First-principles data

| Crystal | Space group | System | Theory | Remark | Result |
|---|---|---|---|---|---|
| hydroxylated (101) surface of α-cristobalite SiO2, 4.9 OH nm⁻², all single silanols | - | reaction O-MoCl4* + Si2H6 → O-MoHCl3* + SiH2(SiH3)Cl (ligand swap with a co-reactant; following O-H* + MoCl5 → O-MoCl4* + HCl; the grafted Mo is bonded to one O of the surface), A = 1.63 nm² per surface cell | transition-state theory on HSE06-D3(BJ)//r2SCAN+rVV10 with a CCSD(T) cluster correction | not checked against measurements | log10 of the reaction rate per free site in s⁻¹ from the gas at 1 Torr and 100 °C -3.9; log10 of the reaction rate per free site in s⁻¹ from the gas at 1 Torr and 200 °C -2.8; log10 of the reaction rate per free site in s⁻¹ from the gas at 1 Torr and 300 °C -2.1; log10 of the reaction rate per free site in s⁻¹ from the gas at 1 Torr and 400 °C -1.5; base-10 logarithm of the rate constant (s⁻¹) at 100 °C, with the adsorbed state as the initial state 1.7; base-10 logarithm of the rate constant (s⁻¹) at 200 °C, with the adsorbed state as the initial state 3.7 |
| diamond-cubic germanium | - | W interstitial defect | r²SCAN | - | shortest W–Ge separation, defect charge +1 2.46 Å; shortest W–Ge separation, defect charge 0 2.44 Å |
| CH3CH(CH3)NCCH2 adsorbed on Ni/Si-terminated NiSi(111) | - | - | detailed balance with unit sticking on r2SCAN+rVV10//rev-vdW-DF2 | the same calculation in rev-vdW-DF2 missed its lab check on binding energies | log10 k_des (s⁻¹) at 200 °C -11.5; log10 k_des (s⁻¹) at 300 °C -6.1; log10 k_des (s⁻¹) at 400 °C -2.3 |
| Mn single atom on defective free-standing 1H-TaS2 monolayer with one missing Ta atom | - | - | RPBE on rev-vdW-DF2 geometries | the same calculation in r2SCAN+rVV10 missed its lab check | binding energy at the most stable site, relative to the free atom (positive = bound) 7.26 eV; energy relative to an adatom on the pristine sheet at its deepest site -4.27 eV |
| interstitial O in amorphous In-Ga-Zn-O with an In:Ga:Zn atomic ratio of 1:2:1 | - | at a site where it rests at charge 0 as a peroxide ion, with O bonded to Zn at 2.08 Å, Ga at 2.17 Å, In at 2.22 Å, and O bonded to Ga at 2.12 Å, In at 2.18 Å | HSE06 (relaxed in HSE06) | a learned potential made the glass; not checked against measurements, and a related check on crystals missed; one site in one model | E(0/2-) - E_VBM 1.31 eV |
| monoclinic zirconia | P21/c, monoclinic | substitutional Al impurity at the Zr site, charge state 0, total spin 1/2, approximate point group C1 | r2SCAN on HSE06 geometries | a lower, rearranged state exists | total net spin on aluminum atoms -0.01 electrons; total net spin on oxygen atoms 1.04 electrons; total net spin on zirconium atoms -0.03 electrons |
| MoP | P-6m2 | free-standing 0.84 nm thick (10-10) film, 6 atomic layers, unlike faces with the top one P-terminated, 300 K, current along [0001] | PBEsol on rescaled r2SCAN geometries | not checked against measurements | ballistic conductance normalised to width 8.67 G₀/nm; conductance per unit cross-section in the ballistic limit 0.805 ×10¹⁵ S/m²; per-area ballistic conductance ratio (G/A)/(G/A)_bulk 1.06; conductivity normalised by its bulk value at the same constant τ 0.565 |
| ferroelectric orthorhombic hafnium oxide | - | N interstitial migration, path: the lowest for long-range travel along one line, charge -3 | r²SCAN | depends on the cell's size; a rival form or path lies close; not checked against measurements | ΔP_min, lowest principal value of the transition-state elastic dipole tensor less the orientational average of the ground-state one (P > 0 for expansion) -9.3 eV; second-largest eigenvalue of the migration dipole tensor P_sad − ⟨Pgs⟩, ground state averaged over its orientations, positive sign for dilation -7.8 eV; max. principal value of the migration dipole tensor, transition state minus orientational average of the ground state (> 0 for expansion) 6.3 eV |